First-principles data

CdSb2 (I4_122), temperature: 600, bands: hse06
functional: Boltzmann transport at a constant relaxation time (r2SCAN's bands fitted to HSE06's, with spin-orbit coupling)
Seebeck coefficient without doping at 600 K: -130 μV/K

Tl4PbTe3 (I4/mcm), temperature: 600, bands: hse06
functional: Boltzmann transport at a constant relaxation time (r2SCAN's bands fitted to HSE06's, with spin-orbit coupling)
Seebeck coefficient without doping at 600 K: -35 μV/K

ordered RuGe0.4375Si0.5625 (R3), temperature: 600, bands: hse06
functional: Boltzmann transport at a constant relaxation time (r2SCAN's bands fitted to HSE06's, with spin-orbit coupling)
Seebeck coefficient without doping at 600 K: 102 μV/K

Pb2GeTeSe2 (P3m1), temperature: 600, bands: hse06
functional: Boltzmann transport at a constant relaxation time (r2SCAN's bands fitted to HSE06's, with spin-orbit coupling)
Seebeck coefficient without doping at 600 K: -81 μV/K

pyrite-type osmium ditelluride, temperature: 600, bands: hse06
functional: Boltzmann transport at a constant relaxation time (r2SCAN's bands fitted to HSE06's, without spin-orbit coupling)
Seebeck coefficient without doping at 600 K: -273 μV/K

ScWB4 (Cmmm), temperature: 600, bands: hse06
functional: Boltzmann transport at a constant relaxation time (r2SCAN's bands fitted to HSE06's, with spin-orbit coupling)
Seebeck coefficient without doping at 600 K: -52 μV/K

ScInSe2 (R-3m), temperature: 600, bands: hse06
functional: Boltzmann transport at a constant relaxation time (r2SCAN's bands fitted to HSE06's, with spin-orbit coupling)
Seebeck coefficient without doping at 600 K: 195 μV/K

YBi (P-6m2)
functional: Boltzmann transport at a constant relaxation time (r2SCAN's bands fitted to HSE06's, with spin-orbit coupling)
Seebeck coefficient without doping at 600 K: 24 μV/K
conductivity mass with 10²⁰ electrons per cm³ at 600 K: 0.23 mₑ
Seebeck coefficient with 10²⁰ electrons per cm³ at 600 K from the bands alone: -37 μV/K
conductivity mass with 10²⁰ holes per cm³ at 600 K: 0.15 mₑ
Seebeck coefficient with 10²⁰ holes per cm³ at 600 K from the bands alone: 63 μV/K
complexity factor with 10²⁰ electrons per cm³ at 600 K: 10.9